First-principles data

Q: What does HSE06+SOC give for electrons in BaCa2(CO3)2F2 (space group Cmcm)?
A: The S at carrier concentration 1e+18 cm⁻³ and T = 600 K is -679 μV/K, the S at carrier concentration 1e+19 cm⁻³ and T = 600 K is -481 μV/K, the S at carrier concentration 1e+20 cm⁻³ and T = 600 K is -285 μV/K and the S at carrier concentration 1e+21 cm⁻³ and T = 600 K is -104 μV/K.